Computed values

We ran revTPSS on Li2Sr2Mg2O5 in P-3m1 (remark: doubtful: it includes the strain energy of another functional's geometry) and found that its heat of formation is -2.38 eV/atom.

When a freestanding sheet of BSb is calculated with r²SCAN+rVV10, the ionization potential is 4.67 eV.

We ran PET-OMat-S (machine-learned potential) on GeSi5C6 in P3m1 and found that its average volume per atom is 10.8 Å³ per atom.

When La3TiAl2O9 in Cmmm ((001) in-plane biaxial strain of -0.8%) is calculated with WC, the magnetization M is 0.06 μ_B/atom.

We ran DFT-PBEsol on Zr2Fe in I4/mcm (ε_[100] = +0.5%, uniaxial) (remark: without LO-TO splitting) and found that its highest-frequency Γ mode without LO–TO splitting is 254 cm^-1.

When AlBNAs in R3m is calculated with RPBE+D3, the electron effective mass is 0.35 mₑ.

As measured, SiO2 (P3221) has an electronic permittivity of 2.4 (α-quartz), a refractive index of 1.54 (quartz, natural) and a size of the birefringence of 0.009 (quartz, amethyst quartz). When α-quartz SiO2 in P3_221 is calculated with DFT-r2SCAN, the lowest zone-centre optic mode frequency (negative when imaginary) is 129.6 cm^-1, the average high-frequency dielectric constant is 2.380, the n∞ (orientational average) is 1.543 and the birefringence (ne − no) is 0.009.

When Sn3HfF10 in Pmmm is calculated with DFT-PBE, the lattice constant a is 3.774 Å, the b lattice parameter is 6.880 Å, the c is 7.559 Å, the mass density is 6.130 g/cc, the nearest-neighbor distance averaged over all atoms is 2.332 Å and the d_min(Hf–first shell) is 2.069 Å.